Within G₀W₀@HSE06 (with r2SCAN's spin-orbit coupling added), zircon-type NbBO4 (start: HSE06) is found to have a spin-orbit-corrected minimum direct gap from HSE06-based G₀W₀ of 4.76 eV and an excess of the smallest direct quasiparticle bandgap over the fundamental one in one-shot GW from HSE06, with spin–orbit interaction of 0.00 eV.